| Crystal | Symmetry | System | Method | Valence band maximum below the vacuum level [eV] |
|---|---|---|---|---|
| CuZrF6 (copper zirconium fluoride) | C2/m | (001) slab, film 4.1 angstroms in thickness | r2SCAN+D3(BJ)-ATM | 9.69 |